Calculated properties

We ran r2SCAN+rVV10//PBE0-D3(BJ) on the gas-phase reaction Zr2F8 → 2 ZrF4 (remark: not checked against measurements) and found that its Δ_dissH(298 K) is 100.0 kJ/mol. When a defect pair of Si at the Ga position and a H interstitial (Si_Ga–H_i) in AsGa (charge 0, C3v symmetry, local vibrational mode: the 3rd highest of 3, 2-fold degenerate) is calculated with r2SCAN, the harmonic frequency is 397 1/cm, the ω_harm (64-site cell, 1 k-point) is 394 1/cm and the ω_harm (defect ²⁸Si → ³⁰Si) is 387 1/cm. We ran rev-vdW-DF2 on NH adsorbed on C49 TiSi2(021) with Si termination (a < c < b setting) (remark: this method missed its lab check) and found that its formation energy ΔEf with respect to gaseous NH3 and H2 is -0.88 eV. We ran r2SCAN on a defect pair of C at the O position and Ca at the Hf position (C_O–Ca_Hf) in monoclinic HfO2 (charge state -1, 3-fold coordinated O site, C1 symmetry) and found that its bond length r(C–O) in the defect centre is 1.478 Å and its total spin magnetic moment is 1 μ_B. When gaseous SnH2Br (name: bromodihydridotin) is calculated with binary-encounter-Bethe (BEB) theory on Hartree-Fock orbitals with an ωB97M-V threshold (remark: not checked against measurements), the total cross section for ionization by electron impact at 70 eV is 8.96 Å², the total cross section for ionization by electron impact at 100 eV is 8.20 Å², the total cross section for ionization by electron impact at 200 eV is 5.95 Å², the total cross section for ionization by electron impact at 500 eV is 3.26 Å² and the total cross section for ionization by electron impact at 1000 eV is 1.92 Å². When the reaction Si-C + HF → Si-F + H-C of one molecule with one Si-C bond in hydrogenated amorphous silicon carbonitride (SiCN:H) with 21% H (modelled as Si46N32C26H28) (at one 1.91 Å bond picked as typical, with the attacked Si bonded to 2 N and 2 C, and the leaving C to 4 Si at angles of 98°, 118° and 137° to the bond) is calculated with PBE0-D3(BJ) on r2SCAN+rVV10 geometries (remark: the glass is a bond-switching model; this glass's gap and easiest reactions may be those of defects), the theoretical Γ-point band gap of the cell before the molecule is introduced is 3.19 eV, the theoretical zone-center band gap of the supercell with the intact molecule next to the reaction site is 3.04 eV, the theoretical band gap Eg at Γ for the transition structure is 3.09 eV and the theoretical Γ-point electronic gap of the cell in the reaction's final state is 3.35 eV. When an O vacancy near the interface of Hf0.5Zr0.5O2/SiO2 on Si(001) (3.7 Å into the amorphous Hf0.5Zr0.5O2 from interface 3, the second interface of SiO2 with Hf0.5Zr0.5O2, at a site bonded to 2 Hf + 1 Zr, Fermi level at the VBM of Si, against O2 molecules) is calculated with HSE06 (remark: one site in one model; not checked against measurements), the formation energy of the defect with charge q = 0 is 6.21 eV. We ran r2SCAN on an In atom (bonded to 6 O; 2.67 Å from the defect) at interstitial H (charge +1; as a hydroxyl; nearest metals Ga at 2.3 Å, Ga at 2.5 Å, Ga at 2.6 Å, In at 2.7 Å and In at 3.5 Å) in amorphous InGaZnO_x (In/Ga/Zn molar ratio 2/2/1) (remark: such values missed their lab check, which had only other elements; a learned potential made the glass; includes a lasting rearrangement of the glass) and found that its ¹¹⁵In C_Q is -183 MHz and its asymmetry parameter η of the electric field gradient tensor is 0.62. When an H atom (neighbours Zn at 1.71 Å (which has 4 O), Zn at 1.75 Å (3 O); nearest O at 2.42 and 2.52 Å) at interstitial H (charge 0; as H on metal; nearest metals Zn at 1.7 Å, Zn at 1.7 Å, Zn at 2.4 Å, Ga at 3.0 Å and Ga at 3.3 Å) in amorphous Ga-Zn mixed oxide with a molar Ga-to-Zn ratio of 1:5 is calculated with HSE06 on r2SCAN geometries (remark: a learned potential made the glass; this form is never the stable one in HSE06), the integrated s spin density within the atom's PAW sphere is 0.181 electrons. When Ru at the bcc Mo Σ9 (221)[1-10] symmetric tilt GB (substitutional at a Mo site 2.2 Å from the GB plane, one solute per 0.89 nm²) is calculated with r2SCAN (remark: this method missed its lab check), the segregation energy ΔE_seg from a bulk Mo substitutional site (negative if bound) is -0.48 eV. We ran r2SCAN on r2SCAN+rVV10 geometries on one Xe atom in hydrogenated amorphous silicon carbonitride (a-SiCN:H, 39 at.% H, Si36N22C28H54 cell) (bottleneck in one cell, ring of 12 Si + 5 C + 7 N, center 1.47 Å from the closest atom of the pristine glass, closest contact d(Xe–H) = 2.54 Å) (remark: not checked against measurements; the glass is a bond-switching model) and found that its Ea for permeation (highest transition state on the easiest route through the glass vs. the free gas) is 3.50 eV and its diffusion energy barrier ΔE_diff (top of the easiest pathway through the glass, with the lowest-energy site as zero) is 3.54 eV. When Ir at the W position (Ir_W) in 2H-Se2W (space group P63/mmc) is calculated with HSE06, the maximum stable charge state, q_max is 1 e and the lowest stable charge state is -1 e.